Calculated properties

crystal; symmetry; method; result
CsRbAuSb; P2_1/m; B3LYP; calculated band gap 1.93 eV
CaPtAl3; I4mm; PET-OMAD-S (machine-learned potential); volume 19.3 Å³/atom